DFT results

Compound & Symmetry & Functional & Result \\
\hline
HfGaSe & P4/nmm & r2SCAN & electron occupation of the 4s subshell per gallium atom 1.0; E_F-referenced center of mass of the occupied Ga 4s partial DOS -6.23 eV; electron occupation of the 4p subshell per gallium atom 2.2; E_F-referenced center of mass of the occupied Ga 4p partial DOS -2.87 eV; electron occupation of the 5d subshell per hafnium atom 3.0; E_F-referenced center of mass of the occupied Hf 5d partial DOS -2.78 eV \\
SnZr3 & Cmcm & r2SCAN & CIELAB lightness L* 78; a* coordinate in CIELAB color space 0.00; CIE b* 3; chroma C* 3 \\
RbSbSeS & P-1 & r²SCAN+rVV10 & hole effective mass along a direction 15° from [11−1] 1.6 m₀; hole effective mass along a direction 11° from [1−10] 3.7 m₀; hole effective mass along a direction 10° from [111] 5.3 m₀ \\
GaInS3 & C2/m & r²SCAN+rVV10 & hole DOS effective mass 4.7 m₀; hole effective density of states (Nv) at 300 K 2.6e+20 per cm³; valence-band separation E_v1 − E_v2 0.20 eV \\
AgBi3 & Imm2 & r²SCAN+rVV10 & absorption cross section per unit volume of a small sphere in water from 400 to 700 nm 12 μm²/μm³; absorption cross section per unit volume of a small sphere in water from 700 to 1350 nm 3.3 μm²/μm³ \\
Ca2Ag3Zn4Al & P-4m2 & r2SCAN & mean Bader atomic volume of calcium 14.7 Å3; mean Bader atomic volume of silver 25.2 Å3; mean Bader atomic volume of zinc 19.5 Å3; mean Bader atomic volume of aluminum 15.9 Å3 \\
NbY6O12 & R-3 & r2SCAN & electric field gradient (EFG) V_zz at yttrium nuclei -8.17 ×10²¹ V/m²; Y quadrupolar asymmetry parameter η_Q 0.22; electric field gradient (EFG) V_zz at niobium nuclei 10.1 ×10²¹ V/m²; Nb quadrupolar asymmetry parameter η_Q 0.35; modulus of the niobium nuclear quadrupole coupling e²Qq/h 78.0 MHz; highest NQR transition frequency for Nb 12.9 MHz \\
In2Rh2Mg3 & R-3m & r2SCAN & E_f -0.45 eV per atom \\